Computed values

formula; space group; case; method; remark; result
copper interstitial in amorphous La2Si2O7; -; q = +1 e, averaged over the simulation cells; r2SCAN; "not checked against measurements; a learned potential made the glass"; barrier to migrate 10 Å from its lowest site 1.46 eV
zirconium boride (ZrB2); P6/mmm, no. 191; migration of the titanium interstitial; r2SCAN; -; "Bader charge of Ti (at the transition state) 0.73 e; magnetic moment of Ti (at the transition state) 0.41 μB; relaxation volume (at the transition state) 22.7 Å³; shortest Ti-B distance (at the transition state) 1.91 Å; shortest Ti-Zr distance (at the transition state) 2.22 Å"
pristine bixbyite Y2O3(111); -; "etch step *OH + *OH → *O + H2O(g) (H2O forming from OH and a neighbouring OH; once the site has reacted with 2 HBr), computational cell spanning 1.94 nm² in the surface plane"; r²SCAN+rVV10; "the saddle may be that of another motion; charges from the smooth valence density"; Bader charge of the reacting H atom at the transition state 0.67 e
bare 4H-polytype SiC(11-20); -; Cl atom (bonded to Si, and to Si of the surface) of intact adsorbed SiMe3Cl, surface coverage 0.93 nm⁻²; PBEsol ΔSCF on r²SCAN+rVV10 geometries; "its lab check passed, but had no case like this; at best metastable, as a reacted form is lower"; core-level Cl 2p3/2 binding energy (from the vacuum level of the adsorbate-free surface, calibrated to one measured line) 205.72 eV
MgO; Fm-3m; Al on Mg's site next to interstitial H, charge +1, spin 1/2, about Cs symmetry, nucleus: Mg with 1 H at 1.84 Å and 6 O at 2.03 to 2.43 Å, 1.84 Å from the atom with the most spin; r²SCAN on HSE06 geometries; "this charge is never the stable one; the isotropic part lacks core polarization"; "isotropic ²⁵Mg hyperfine coupling a -1.21 MHz; axial ²⁵Mg hyperfine coupling b (A∥ = a + 2b) -0.94 MHz"
amorphous InGaZnO4 quenched at 3 K/ps; -; "O atom (of a hydroxyl; neighbours Ga at 1.88 Å (which has 4 O), In at 2.18 Å (6 O); H at 0.997 Å; 1.0 Å from the defect) at interstitial H (charge +1; as a hydroxyl; nearest metals Ga at 2.3 Å, In at 2.5 Å, In at 2.8 Å, In at 3.1 Å and Zn at 3.2 Å), broadening of 1 eV, energy axis shifted so the ZnO peak matches experiment"; r²SCAN with a full core hole; "not checked against measurements; a learned potential made the glass"; "peak cross-section of the O K-edge absorption (1st of 2 peaks) 0.67 Mb; peak cross-section of the O K-edge absorption (2nd of 2 peaks) 1.47 Mb"
initially bare rutile GeO2(110) surface at HF coverage of 5.6 nm⁻²; -; reaction HF(g) → HF(surface, split or whole), simulation cell with a 1.07 nm² cross-section parallel to the surface; HSE06//r²SCAN+rVV10; "not checked against measurements; sensitive to the slab's thickness"; "mean reaction energy (from zero up to this coverage) -1.33 eV; mean reaction energy (from 3.7 per nm² up to this coverage) -1.08 eV"
MoI3 + CH3I abstraction channel of the gas-phase MoI4 + CH3 reaction; -; -; r²SCAN-D4 on a saddle from the learned potential OrbMol-v2; "not checked against measurements; DFT didn't confirm this saddle"; transition-state electronic energy relative to the separated reactants (quartet path) 26.7 kJ/mol
pristine monoclinic HfO2(-111); -; "surface Hf atom (bonded to 6 O, and to Cl of the adsorbate; 1.4 Å below the adsorbate-free surface's top heavy atom; one of 4 alike) beside reacted WCl6 (split into Cl5W (on Hf and O) and Cl (on Hf)), surface coverage 0.76 nm⁻²"; HSE06 ΔSCF on r²SCAN+rVV10 geometries; "its lab check passed, but had no case like this; its calibration, in a metal, may not carry over; other products may be lower; less sure for a transition metal in a compound"; core-level Hf 4f7/2 binding energy (from the vacuum level of the adsorbate-free surface, calibrated to one measured line) 21.52 eV
α-cristobalite SiO2(101) with 4.9 single silanols per nm²; -; band of the O-H stretch of hydrogen-bonded OH bonded to Hf and Si (one mode per cell) at the reacting site before the step O-HfCl3* + MeOH → O-HfCl2(OMe)* + HCl (earlier: HfCl4 binds at O-H and loses Cl as HCl), 1.6 nm² cell; r²SCAN+rVV10; "such values missed their lab check in r2SCAN+rVV10; rough for a hydrogen-bonded group"; anharmonic wavenumber (Morse estimate) 3326 cm-1
interstitial H near the Al2O3/Ge(001) interface; -; 2.2 Å into the Ge from interface 2, the lower (001) face of Ge against Al2O3, bonded to 1 O at charge +1, bonded to 1 Ge at charge -1; TASK; "one site in one model; shallow levels aren't counted; its depth differs with its charge"; stable charge across the gap of Ge 1 e
single Co atom adsorbed on clean ZrN(100); -; -; transition-state theory on RPBE with r²SCAN+rVV10's prefactor; "the same calculation in r2SCAN+rVV10 missed its lab check on barriers; the program warned about an electronic state"; "rate per path of hopping in the easiest direction (25 °C) 50 s⁻¹; rate per path of hopping in the easiest direction (100 °C) 8200 s⁻¹; rate per path of hopping in the easiest direction (250 °C) 2.8e+06 s⁻¹; rate per path of hopping in the easiest direction (400 °C) 7.1e+07 s⁻¹"